First-principles data

2H-niobium disulfide in #194 (ISPIN = 1) was studied in r2SCAN+D4, where its theoretical bandgap energy equals 0.00 eV. As measured, NbS2 (2H, P63/mmc) has a band gap of 0 eV (a metal, no gap).

tetragonal Li9V21O40 (lithium vanadium oxide) in #82 was studied in r2SCAN+U, where its E_form equals -2.49 eV atom⁻¹.

BaSrZnWO6 in F-43m was studied in DFT (r2SCAN), where its volume equals 13.0 Å^3/atom.

monoclinic lithium chlorosulfonate in #12 was studied in hybrid DFT (HSE06), where its theoretical smallest valence-to-conduction band separation at the same k-point equals 6.60 eV.

The (10-11) surface of Ca7Mg4CdO12 in P3m1 was studied in DFT (r2SCAN), where its surface energy per unit area equals 0.76 J/m².

Within r2SCAN+rVV10, tetragonal CdAs4 (cadmium arsenide) in #92 is found to have a shear modulus of 23 GPa and an elastic modulus of 61 GPa.

Within hybrid DFT (HSE06), rhombohedral LaBi3Te6 (lanthanum bismuth telluride) in #160 is found to have a theoretical smallest valence-to-conduction band separation at the same k-point of 0.99 eV and a theoretical band gap with SOC of 0.00 eV.

cubic ordered ZnSe0.75S0.25 in #215 was studied in hybrid DFT (HSE06), where its theoretical bandgap energy equals 2.50 eV.

Within r2SCAN+rVV10, orthorhombic ScVSi (scandium vanadium silicide) in #59 is found to have a theoretical bandgap energy of 0.00 eV.

SrCdO2 in Pnma was studied in DFT (r2SCAN), where its theoretical bandgap energy equals 1.19 eV.

Nb4SiC2 in Cmcm was studied in DFT (r2SCAN), where its volume equals 13.6 Å^3/atom.

Within r2SCANh, Rb16Li8GaAl7H48 in C2/m is found to have a theoretical bandgap energy of 3.39 eV.

rhombohedral lead hafnate in #148 was studied in r2SCAN+rVV10, where its E_form equals -2.75 eV atom⁻¹.

A neutral vacant Fe site in tetragonal Fe2CoPt5 intermetallic in #123 was studied in DFT (r2SCAN), where its ΔM_tot per vacancy equals -3.66 μB.

The (10-2) surface of Be8Cd8Ge16SbP31 in P1 was studied in DFT (r2SCAN) (remark: may be polar), where its surface energy per unit area equals 0.84 J/m².

monoclinic NaSmCoWO6 in #4 was studied in r2SCAN+U+rVV10 (remark: 4f moments left out), where its magnetization M equals 0.00 μB/atom.